Calculated properties

formula; symmetry; system; functional; remark; result
PdAgF6; P-1; Cl substituting for F (site 1 of 6), 1 in 36; r²SCAN; -; "length of lattice vector a 5.063 angstrom; b-axis length 5.119 angstrom; unit-cell parameter c 10.25 angstrom; avg. dopant–NN distance 2.255 angstrom; ΔV_atom/V_atom 1.982 %"
SrZnOTe; Cmc2_1, #36; (100) face, 10.6 Å film; r²SCAN; -; ionization potential 5.00 eV
1T-zirconium ditelluride; -; point defect Sr_Zr, 1 in 9; HSE12; doubtful; electronic density of states near the Fermi level (within about 0.4 eV) 0.214 states/eV per atom
CaCo3B2; P6/mmm, #191; -; r²SCAN; -; "length of lattice vector a 5.167 angstrom; unit-cell parameter c 2.740 angstrom"
AgInBi; F-43m; (110) surface, 4.8 Å film; DFT-LDA; doubtful: it includes the strain energy of another functional's geometry; surface formation energy 0.62 J/m2
FeCo3Pt2Ni6; Immm, #71; -; PBEsol+DMFT; -; calculated energy gap 0.00 eV
ZrSnS4; Cm, #8; 2D form, 2 layers; r2SCAN+D3(BJ); -; conduction band minimum below the vacuum level 6.27 eV
BaSn2Te3; P-1; (010) surface, 14.0 Å film; r²SCAN; -; ionization potential 5.45 eV
CsCrSe2; R-3m, #166; (11-20) face, 9.6 Å film; r2SCAN+rVV10; -; total magnetic moment per atom 0.75 Bohr magnetons per atom
YNpSb2; P4/mmm, #123; -; HSE; -; "electronic density of states near the Fermi level (within about 0.2 eV) 0.119 states/eV per atom; spin polarization around the Fermi energy 27.27 %; maximum spin magnetic moment on a single atom 3.739 Bohr magnetons"
Hf6Zr2C3N5; Cm, #8; neutral point defect Zr_Hf (site 1 of 6), 48-atom cell, from the pure elements; r2SCAN+D3(BJ); doubtful: it includes the strain energy of another functional's geometry; E_form -0.18 eV
Ni6CuGe; P-6m2, #187; point defect Pt_Ni (site 1 of 2), 1 in 18; rVV10; -; "electronic density of states near the Fermi level (within about 0.4 eV) 1.210 states/eV per atom; spin polarization around the Fermi energy -27.31 %; total magnetic moment per cell 4.867 Bohr magnetons; maximum spin magnetic moment on a single atom 0.357 Bohr magnetons"
MgZn3S2Se2; P3m1, #156; neutral point defect Se_S (site 2 of 4), 64-atom cell; r²SCAN; -; "average outward displacement of the defect's nearest neighbors 0.079 angstrom; largest displacement magnitude among host-lattice atoms 0.098 angstrom"
Ge3AsP2; C2/m; In substituting for Ge (next to 1 Ge and 3 P), 1 in 18; HSE06+D3(BJ); doubtful: it includes the strain energy of another functional's geometry; ΔE_sub 0.36 eV
Ru2NiCu5; P3m1, #156; (11-20) face, 6.4 Å film; HISS; -; electronic density of states near the Fermi level (within about 0.2 eV) 0.379 states/eV per atom
K2VBr6; Fm-3m; -; BEEF-vdW; doubtful: it includes the strain energy of another functional's geometry; E_form -1.41 eV atom⁻¹
Ga6AlInAs6Sb2; Pm; -; PET-MAD-S 1.6 (machine-learned potential); -; "GH 34.59 GPa; E_VRH 86.82 GPa; highest phonon frequency at q = 0 for the cell used in the calculation 349.4 cm-1; alloy formation enthalpy from the R3m parent compounds Ga3AlAs3Sb and Ga3InAs3Sb -1.009 meV/atom; Poisson's ratio (Hill) 0.255; empirically estimated Vickers hardness 5.223 GPa"
WMoRu4Ir2; Amm2, #38; neutral point defect V_Ir, 32-atom cell; HSE; -; electronic density of states near the Fermi level (within about 0.4 eV) 0.496 states/eV per atom
La2RhIn8; Cmmm, #65; point defect Sn_In (site 1 of 3), 1 in 24; HSE; -; electronic density of states near the Fermi level (within about 0.4 eV) 0.327 states/eV per atom
Ru2NiCu; P4/mmm; -; SevenNet-l3i5 (machine-learned potential); -; lowest zone-center optical phonon frequency (negative if imaginary) 79.17 cm-1
Ba3Ca4; I4/mmm, #139; (101) face, 9.2 Å film; GGA-PBEsol; -; surface formation energy 0.46 J/m2
Hf3SnSe6Te2; Cm, #8; -; HSE06+D3(BJ); -; electronic density of states near the Fermi level (within about 0.4 eV) 0.097 states/eV per atom
PtPd3; P-6m2, #187; (11-20) face, 5.5 Å film; GGA-PBEsol; -; surface formation energy 2.07 J/m2
PbSnTeS; Pmmm; -; r²SCAN; -; average distance between Te and its 6 nearest neighbours 3.103 angstrom